cleavage of one Al–CH3CH(CH2)CH3 bond in adsorbed Al(CH3CH(CH2)CH3)3 to give Al(CH3CH(CH2)CH3)2* + CH3CH(CH2)CH3* on the mixed-terminated (Al/Sc) Al3Sc(111) slab precovered by 5.4 I atoms per nm², 2.03 nm² of surface per periodic cell; rev-vdW-DF2 (remark: this method missed its lab check on clean surfaces' barriers; the saddle has no imaginary mode on a rigid slab; any barrier to entering the layer is left out); ETS − E(gas-phase reactant) 0.11 eV